trivalent Si center back-bonded to two Si atoms and one O atom near the Si(001)/Al2O3 interface, 0.6 Å into the Si from interface 1, the upper (001) face of Si against Al2O3, total charge +1, reaction: Si-H + H in a bond of the channel → bare Si + H2
functional: HSE06
remark: one path at one site in one model; an end point may not be fully relaxed; the path dips below its end; this method missed its lab check
energy of the final state relative to the neutral dangling bond alone, H2 in the gas and a hole at the valence edge of Si: -0.35 eV